DFT results

Within hybrid DFT (HSE06), a (11-20)-oriented trigonal NbTaHf surface in P3m1 (11.7 Å thick film) is found to have a calculated band gap of 0.00 eV. Within BEEF-vdW, neutral antisite aluminum on the zirconium sublattice (Al_Zr) in cubic AlCuIrZr in F-43m (supercell size: 32 atoms) is found to have a density of states within about 0.4 eV of the Fermi level of 0.563 states/eV per atom. Within DFT (PBEsol), Cu substituting for Fe (site 3 of 3) in MnFe3B4 in Pmm2 (1 in 12) is found to have a density of states within about 0.4 eV of the Fermi level of 0.715 states/eV per atom, a spin polarisation near the Fermi level of -35.28 %, a net spin moment of the cell of 18.03 μB and a largest spin moment on one atom of 1.429 μB. monoclinic CrMg3N4 in C2/m was studied in hybrid DFT (HSE06), where its lattice constant a equals 9.212 Å, its lattice constant b equals 6.959 Å, its lattice constant c equals 5.745 Å, its density equals 3.265 g/cm³, its mean distance to the nearest neighbour equals 1.850 Å and its β of the conventional cell equals 92.02 °.